Computed values

Crystal & Space group & System & Functional & Remark & Result \\
\hline
RuCoP₂ & P2₁/m, No. 11 & (001) surface plane, 5.8 Å slab & DFT (PBEsol) & - & theoretical bandgap 0.00 eV \\
Sn₂Ga₃NiY₃ & P31m, No. 157 & - & r2SCAN+SOC & - & density of states N(E) averaged over approximately E_F ± 0.4 eV 0.441 states/eV per atom \\
SnAg₂BeSe₄ & I4̄2m, No. 121 & - & DFT (PBEsol) & - & bulk modulus 59 GPa \\
ScAcO₃ & Imma, No. 74 & neutral Ac-on-Sc antisite (AcSc), 30-atom host supercell, chemical potentials taken from the elemental phases & r2SCAN meta-GGA & - & formation energy E_f 4.58 eV \\
BiAgF₄ & I4₁md, No. 109 & (100) surface plane, 11.5 Å slab & BLYP & - & ionization energy 5.64 eV \\
Ba₂Se₃ & Cmc2₁, No. 36 & (010) surface plane, 8.8 Å slab & HSE12 & - & CBM depth below vacuum 3.40 eV \\
Al₂SrTe₄ & P4/nbm, No. 125 & substitutional Pb impurity at the Al site (PbAl) (site 2 of 2), 1-in-8 replacement & HSE06 hybrid DFT & - & theoretical maximum gap around the Fermi energy 1.570 eV; theoretical HOMO-LUMO energy gap ΔE_HL 0.000 eV \\
LaScGe2O7 & C2 & neutral O interstitial, 33-atom cell, from the pure elements & WC & doubtful: it includes the strain energy of another functional's geometry & formation energy E_f 1.27 eV \\
NaLuPd6O8 & Pm-3 & neutral Pd vacancy, 32-atom cell & mBEEF & - & theoretical HOMO-LUMO energy gap ΔE_HL 0.000 eV \\
Pt₂TaSi₃ & Pmc2₁, No. 26 & (110) surface plane, 10.0 Å slab & HSE06 hybrid DFT & - & WF 4.86 eV \\
Ga₂Hf₅C₃ & C2/m, No. 12 & neutral Ga monovacancy (VGa), 30-atom host supercell, chemical potentials taken from the elemental phases & HSE06 hybrid DFT & doubtful: it includes the strain energy of another functional's geometry & formation energy E_f 3.07 eV \\
Ti₄Pb₃SrO₁₂ & Amm2, No. 38 & substitutional Al impurity at the Pb site (AlPb) (site 1 of 3), 1-in-6 replacement & HSEsol & - & theoretical maximum gap around the Fermi energy 2.735 eV; theoretical HOMO-LUMO energy gap ΔE_HL 0.125 eV; total spin moment m_s of the cell 1 μB; largest local magnetic moment (spin contribution) 0.186 μB \\
Sr2FeO3Br & P4/nmm & sheet, 2 layers & r2SCAN+D3(BJ) & - & average nearest-neighbour interatomic distance 2.271 Å; thickness d from the bottommost to the topmost atom 27.92 Å; average layer spacing d_avg 15.22 Å \\
lead borophosphate & P3₁21, No. 152 & neutral H interstitial defect (Hᵢ), 24-atom supercell & r2SCAN meta-GGA & - & largest host-atom relaxation distance 0.527 Å \\
Cu₃CoZr₄ & Pmm2, No. 25 & neutral Zr-on-Co antisite (ZrCo), 32-atom supercell & r2SCAN meta-GGA & - & density of states N(E) averaged over approximately E_F ± 0.4 eV 0.968 states/eV per atom \\
PtNiSi & P4/nmm & - & MACE-MPA-0 (machine-learned potential) & - & C44 28.98 GPa; polycrystalline Poisson's ratio ν (Hill average) 0.402; isotropic aggregate V_P 4.606 km s⁻¹; speed of sound (shear waves, polycrystal) 1.867 km s⁻¹; Debye temperature from elastic wave velocities 268.6 K \\
Ni₄Pt₅Co & P4/mmm, No. 123 & - & TM & doubtful: it includes the strain energy of another functional's geometry & E_form -0.10 eV/atom \\
Co₂Ti₅ & P1̄, No. 2 & - & HSE06 hybrid DFT & - & density of states N(E) averaged over approximately E_F ± 0.4 eV 0.392 states/eV per atom \\
beta-WB & Cmcm & (100) surface, 6.3 Å film & r2SCAN meta-GGA & - & WF 4.79 eV \\
MgAgAs-type PtLuSb & - & - & HSE06 hybrid DFT & - & theoretical minimum vertical band gap 0.612 eV \\
Au₅Pd₅Mg₂ & C2/m, No. 12 & neutral Au monovacancy (VAu) (next to 3 Au, 2 Mg and 7 Pd), 36-atom host supercell, chemical potentials taken from the elemental phases & SCAN+rVV10 & doubtful: it includes the strain energy of another functional's geometry & formation energy E_f 1.73 eV \\
Sn₄CoFe & I422, No. 97 & (100) surface plane, 9.5 Å slab & HSE06 hybrid DFT & doubtful: the cells may be in different spin or electronic states, so their differences needn't come from the stated change & density of states N(E) averaged over approximately E_F ± 0.2 eV 0.354 states/eV per atom; near-E_F spin polarization -6.20 %; largest local magnetic moment (spin contribution) 2.902 μB \\
Ta2Ru & P4/mmm & (110) surface, 9.0 Å film & MACE-MPA-0 (machine-learned potential) & - & surface energy σ 2.25 J/m2 \\
double perovskite UMgBa₂O₆ & - & substitutional Pb impurity at the Mg site (PbMg), 1-in-4 replacement & DFT (PBEsol) & - & lattice constant a 8.481 Å; avg. dopant–NN distance (6 neighbors) 2.363 Å; change in average atomic volume 5.165 % \\